tetragonal hafnium titanium indium nitride (Hf2Ti4In2N) [I4/mmm]; r2SCAN; Hf 5d orbital occupancy per atom: 3.0; centre of gravity of the occupied Hf 5d states with respect to the Fermi energy: -1.83 eV; Ti 3d orbital occupancy per atom: 2.8; centre of gravity of the occupied Ti 3d states with respect to the Fermi energy: -1.38 eV; In 5s orbital occupancy per atom: 1.1; centre of gravity of the occupied In 5s states with respect to the Fermi energy: -6.42 eV
monoclinic copper metagermanate [C2/m]; r2SCAN+U+rVV10; O 2p orbital occupancy per atom: 5.0; oxygen 2p band centre (filled states only, valence band top at zero): -3.02 eV